The 197Au Mössbauer spectrum of Zr₄AuC₂S (P6̄m2) was studied in r²SCAN, where its quadrupole splitting ΔEQ of Au equals -3.06 mm/s, its Vzz(Au) equals -28.9 ×10²¹ V/m² and its (Vxx − Vyy)/Vzz at the Au site equals 0.00.
The 197Au Mössbauer spectrum of PdCuAuGa (Pmmm) was studied in r²SCAN, where its quadrupole splitting ΔEQ of Au equals -1.66 mm/s, its Vzz(Au) equals -14.6 ×10²¹ V/m² and its (Vxx − Vyy)/Vzz at the Au site equals 0.68.
The 197Au Mössbauer spectrum of HfPdAu₂ (Pmmn) was studied in r²SCAN, where its quadrupole splitting ΔEQ of Au equals -0.61 mm/s, its Vzz(Au) equals -5.18 ×10²¹ V/m² and its (Vxx − Vyy)/Vzz at the Au site equals 0.87.
Within r²SCAN, the 197Au Mössbauer spectrum of AuAlCr₄S₈ (F4̄3m) is found to have a quadrupole splitting ΔEQ of Au of 0.08 mm/s, a Vzz(Au) of 0.71 ×10²¹ V/m² and a (Vxx − Vyy)/Vzz at the Au site of 0.00.